Simulation summary

crystal	symmetry	method	remark	largest spin moment on one atom [μB]
Eu2Mg7F18	P-1	PBE+U	-	6.740
sodium nickel oxide Na₂NiO₂	I4/mmm	PBE	not the ground state	1.215